With r2SCAN on r2SCAN+rVV10 geometries, we obtain for a surface Ir atom (bonded to H and 9 Ir, and to Si of the adsorbate; 0.2 Å above the adsorbate-free surface's top heavy atom) beside reacted SiHCl3 (split into Cl2Si (on Ir), H (on Ir) and Cl (on Ir)) on clean Ir(111) (0.98 nm⁻² coverage) (remark: other products may be lower) a ground-state Bader charge of Ir of -0.46 e and an atoms-in-molecules (AIM) charge on Ir with the core vacancy present and its charge counted of -0.58 e.
Calculations on an extra Ir atom in amorphous Si3N4 (charge 0, mean over cells) with DFT-r2SCAN (remark: a learned potential made the glass) yield a Bader charge of Ir at the migration saddle point of -0.48 e, a total magnetic moment at the transition state of migration of 1 μB, a dNN(Ir) at the migration transition state of 2.09 Å and a strain energy of the glass at the transition state of migration of 3.19 eV.
With DFT-r2SCAN, we obtain for interstitial Ir in organosilicate glass (SiCOH) with a CH3/Si ratio of 2/3 (charge state -1, averaged over the lowest-energy site in each cell) (remark: the glass is a bond-switching model) a q_Bader(Ir) of -0.65 e and a N↑ − N↓ of 0 μB.
Calculations on one Ir atom on free-standing monolayer h-BN with a single B vacancy, at 6% biaxial tension (at its final position after adsorption) with r2SCAN+rVV10 yield a q_Bader(Ir) of 0.92 e, a Hirshfeld atomic spin moment, Ir of 0.00 μB, a N↑ − N↓ of 0 μB and a shortest Ir-N distance of 1.92 Å.
With DFT-r2SCAN, we obtain for Ir on Ta's site in amorphous TaB2 (mean over sites) (remark: a learned potential made the glass) a q_Bader(Ir) of -0.59 e, a volume of the Bader basin of Ir of 16.7 Å3, an Ir magnetic moment of 0.0 μB and a distance between Ir and the closest atom of 2.14 Å.
With DFT-r2SCAN, we obtain for Ir on Ti's site in amorphous Ti47N33O20 (mean over sites) (remark: a learned potential made the glass) a q_Bader(Ir) of 0.08 e, a volume of the Bader basin of Ir of 16.9 Å3, an Ir magnetic moment of 0.0 μB and a distance between Ir and the closest atom of 2.04 Å.
With r2SCAN+rVV10, we obtain for single Ir atom on a suspended 1T-PtSe2 monolayer containing a single Pt vacancy (adatom site after deposition from below) a q_Bader(Ir) of 0.20 e, a Hirshfeld atomic spin moment, Ir of 0.12 μB, a N↑ − N↓ of 1 μB and a shortest Ir-Se distance of 2.38 Å.
With DFT-r2SCAN, we obtain for an iridium interstitial in monoclinic HfO2 (charge -1, atom: Ir with 4 O at 2.00 to 2.55 Å and 5 Hf at 2.59 to 2.80 Å, part of the defect) a ground-state Bader charge of Ir of -0.31 e.
Calculations on an extra Ir atom in amorphous W64B20N16 (relaxed from the largest voids, mean over sites) with DFT-r2SCAN (remark: a learned potential made the glass) yield an Ir Bader charge at the local minimum of -0.90 e, an atoms-in-molecules (AIM) volume of Ir at its stable site of 17.4 Å3, an on-site magnetic moment of iridium in its relaxed configuration of 0.0 μB and a nearest-neighbor distance of Ir in the relaxed structure of 2.08 Å.
Calculations on Ir_i in amorphous HfO2 (net charge 0, mean of the cells) with DFT-r2SCAN (remark: a learned potential made the glass) yield a Bader charge of Ir at the migration saddle point of 0.08 e, a total magnetic moment at the transition state of migration of 1 μB, a dNN(Ir) at the migration transition state of 2.00 Å and a strain energy of the glass at the transition state of migration of 2.66 eV.
With r2SCAN+rVV10, we obtain for one Ir atom on free-standing monolayer 1T-SnS2 with two S vacancies, one in each face and as close as they can be (where it lands) a q_Bader(Ir) of -0.38 e, a Hirshfeld atomic spin moment, Ir of 0.04 μB, a N↑ − N↓ of 1 μB, a shortest Ir-S distance of 2.36 Å and a shortest Ir-Sn distance of 2.48 Å.